bare Ru(0001), reaction HfCl4 → HfCl3* + Cl* at a full inhibitor layer of hexafluoroacetylacetone (enol) (bound by Hhfac → C5HO2F6* + ½ H2; 2.5 per nm²), 1.57 nm² cell / r²SCAN+rVV10 (remark: not checked against measurements; the inhibitors move aside, over an unknown barrier; the top may be a constrained point on the way into the layer) / apparent barrier (transition state vs. separated reactants) 0.05 eV / shift of the transition-state energy by the inhibitor, inhibited less uninhibited surface, each at its best site 2.87 eV
Hf2Pd2In (space group P4/mbm) / LAK (remark: not checked against measurements; the lattice has imaginary phonons at 295 K in one or more functionals) / ballistic conductance per unit area across the (001) plane 0.714 ×10¹⁵ S/m² / ballistic conductance per unit area across the (100) plane 0.282 ×10¹⁵ S/m² / ballistic conductance per unit area across the (110) plane 0.259 ×10¹⁵ S/m² / ballistic conductance per unit area across the (101) plane 0.662 ×10¹⁵ S/m² / ballistic conductance per unit area across the (111) plane 0.625 ×10¹⁵ S/m² / orientation-averaged ballistic conductance per unit area 0.460 ×10¹⁵ S/m²
reaction Ti(C6H6)2(g) + 3/2 [AlI3]2(g) + 9/2 H2(g) → Al3Ti(s) + 2 C6H6(g) + 9 HI(g) / optB88-vdW//rev-vdW-DF2 (remark: this method missed its lab check, putting depositions too far uphill) / electronic energy of reaction 8.84 eV / Gibbs reaction energy at 200 °C, all gases at 1 bar each 5.79 eV / Gibbs reaction energy at 300 °C, all gases at 1 bar each 5.21 eV / Gibbs reaction energy at 400 °C, all gases at 1 bar each 4.64 eV
a free-standing (110) film of 8 cation layers cut from polar orthorhombic (Pca21) ZrO2, polar axis c, with 1 × (O replaced by 2 F) on each face per 37 Å² cell / r²SCAN+rVV10 (remark: not checked against measurements) / γ_surf (mean of both faces, relative to the crystal and free HF and H2O at 0 K) 0.51 J m⁻² / energy with respect to the bulk monoclinic (P21/c) phase and isolated HF and H2O molecules at 0 K 183.1 meV per cation / energy of the parent bulk crystal relative to the bulk monoclinic (P21/c) phase 34.8 meV per cation / total-energy change per oxygen atom of the bare film replaced by 2 F, with uptake of HF and release of H2O (exothermic if negative) -3.186 eV / unsigned vacuum potential jump ΔV_vac between opposite faces 0.00 eV / IE shift vs. bare film (from bulk Ev, avg. of both faces) 2.11 eV
H/Ge(100), coverage 3.1 H nm⁻², adsorbed on the clean p(2×2) buckled-dimer reconstruction, removal of one surface atom as GeH2(g), surface area of 1.28 nm² per cell / r²SCAN+rVV10 (remark: not checked against measurements; an upper bound) / energy required for removal at the least strongly held site found, any ligands being taken from the surface 4.98 eV
atomic Cl adsorbed on hydroxylated tetragonal SrTiO3(001), SrO-ended, with 3.3 OH that bridge two Sr and 3.3 lattice OH per nm², adsorbate density 0.83 nm^-2 / r²SCAN+rVV10 (remark: the real surface's reconstruction is left out; the surface is metastable, as it has a lower form; a bond of the surface opens) / shortest bond length between an Cl atom of the adsorbate and an Sr atom of the surface 2.89 Å
SiH4 on a suspended single layer of WSe2, molecular adsorption, coverage 0.66 nm⁻² / RPA+rSE@PBEsol//r²SCAN+rVV10 (remark: not checked against measurements) / adsorption energy E_ads (negative = exothermic) -0.17 eV
an O vacancy with added 2 H near the interface of amorphous SiO2 on amorphous InGaZnO4 (model 2), 1.7 Å into the amorphous SiO2 from interface 1 / HSE06 hybrid DFT (remark: one site in one model; the passivant doesn't stay bonded at the defect; its depth differs with its charge; this method missed its lab check) / isotropic 29Si hyperfine parameter at the most spin-polarized atom in charge state +3 -316.7 MHz